Simulation summary

Crystal, Space group, System, Theory, Remark, Result
clean amorphous InGaZnO4 surface, -, "surface Ga atom (bonded to 3 O, and to Cl of the adsorbate; 1.9 Å below the adsorbate-free surface's top heavy atom) beside reacted SiH2Cl2 (split into ClH2Si (on O and Zn) and Cl (on Ga)), 0.86 nm⁻² coverage", HSE06 ΔSCF on r²SCAN+rVV10 geometries, "its lab check passed, but had no case like this; one small patch, and a learned potential made the glass; other products may be lower", Ga 2p3/2 CLS relative to the substrate component 0.30 eV
reaction Mo(N(CH3)2)4(g) + 2 NH3(g) → Mo(s) + 2 CH3NCH2(g) + 4 CH3NH2(g), -, -, r²SCAN+rVV10//rev-vdW-DF2, "this method missed its lab check, putting depositions too far uphill", "ZPE-uncorrected reaction energy (electronic energies only) 1.34 eV; thermodynamic driving force as ΔG of reaction at 200 °C, each gas at 1 bar -1.18 eV; thermodynamic driving force as ΔG of reaction at 300 °C, each gas at 1 bar -1.68 eV; thermodynamic driving force as ΔG of reaction at 400 °C, each gas at 1 bar -2.18 eV"
surface decomposition of SiBr2Cl2* to SiBrCl2* + Br* on the Si termination of NbSi2(10-12), -, -, optB88-vdW//rev-vdW-DF2, not checked against measurements, "reaction energy relative to isolated adsorbed species, without coadsorbate interactions -1.32 eV"
amorphous HfO2, -, "reaction Hf-O + CH3OH → Hf-OCH3 + H-O of one molecule with one Hf-O bond, at one 2.25 Å bond picked for a low product, with the attacked Hf bonded to 6 O, and the leaving O to 3 Hf at angles of 106° and 140° to the bond", r²SCAN on r²SCAN+rVV10 geometries, the same calculation in r2SCAN+rVV10 missed its lab check on reaction energies; a learned potential made the glass; other bonds change too; the search is unsure in glasses with a metal; the molecule splits at another bond first; the attacked bond doesn't fully break, ΔE_r with respect to the isolated gas molecule and the empty glass host (exothermic if < 0) 0.25 eV
orthorhombic Ni3Sb, Pmmn, "(101)-oriented top face, current direction [010], single-crystalline, specularity p = 0, a axis shorter than b", r²SCAN + a Boltzmann size-effect model, not checked against measurements; its bulk resistivity comes from a calculation that missed its lab check, resistivity at 295 K for a film thickness of 5 nm 29.4 μΩ-cm; resistivity at 295 K for a film thickness of 10 nm 22.2 μΩ-cm; resistivity at 295 K for a film thickness of 20 nm 18.5 μΩ-cm
β-Ga2O3, C2/m, "P on O's site, charge +2, spin 1/2, on the O site with 3 Ga at a mean 1.91 Å, about C1 symmetry, nucleus: Ga with 3 O at 1.80 to 1.85 Å and 1 P at 2.24 Å, 2.24 Å from the atom with the most spin", DD-PBE0 on HSE06 geometries, this charge is never the stable one, ⁶⁹Ga quadrupole coupling constant 17.5 MHz; spin density integrated over the atom's Voronoi cell 0.009 electrons
amorphous Al2O3 film surface with an areal OH density of 7.2/nm², -, "reaction CH3O3S* + H2 → MeSO3H + H* at a full inhibitor layer of methanesulfonic acid (bound by MeSO3H + OH* → CH3SO3* + H2O; 3.6 per nm²), surface cell area 1.11 nm², p = 10 Pa", transition-state theory on optB88-vdW//r²SCAN+rVV10, r2SCAN+rVV10 missed its lab check on layers' densities and losses; a lower path may exist; one patch of a glass that a learned potential made; the reference surface relaxed to a lower form; the slab has a lower form, "activation energy of the reaction from the adsorbed state, from the local Arrhenius slope at 250 °C 2.12 eV; log10(k/s⁻¹) from the adsorbed state at 250 °C -9.9; base-10 logarithm of the reverse rate coefficient in s⁻¹ at 250 °C 8.1; log10 of the reactive sticking coefficient at 250 °C -24.4"
"oxygen-deficient m-ZrO2, S.G. P21/c, 3.12% of the oxygen sublattice vacant without charge compensation", -, "lattice-matched to the (001) plane of the polar phase at 0% biaxial strain, in its own lowest-energy orientation, Zr32O62 supercell", HSE06 on r²SCAN+rVV10 geometries, not checked against measurements, calculated electronic band gap (counting any defect levels) 1.52 eV
RuAl, Pm-3m, "Al vacancy at the antiphase boundary on (110), with a shift of 1/2[1-11], after sliding sideways from the ideal structure", r²SCAN, not checked against measurements; the reference site may not be converged; this method probably overstates the magnetism, "ΔE_seg (site adjacent to the fault plane, nearest position, negative = segregation favored) -0.862 eV"
C2H4 adsorbed on a bare NiAl(110) slab, -, "intact molecule, surface coverage 1.08 nm^-2", r²SCAN+rVV10, -, shortest adsorbate–surface C–Ni distance 2.07 Å; largest C-C bond length change upon adsorption 0.092 Å; largest Δr(C–H) upon adsorption 0.004 Å
bare tungsten(110), -, "reaction EtI → C2H5* + I* (EtI = iodoethane), in-plane cell area 1.13 nm²", RPBE//r²SCAN+rVV10, r2SCAN+rVV10 missed its lab check on barriers, ΔE‡ (from the adsorbed state) 0.17 eV; E_TS relative to the separated reactants -0.31 eV
S interstitial impurity inside a free-standing trigonal-prismatic (2H) MoS2 monolayer, -, -, r²SCAN+rVV10 + SOC, the same atoms are lower as another defect; such values missed their lab check, "charge-state transition level (-/0) referenced to the VBM 1.81 eV; charge-state transition level (-/0) under the CBM -0.09 eV; Fermi-level position of the 0/-1 charge-state transition, with the vacuum level as zero -4.31 eV"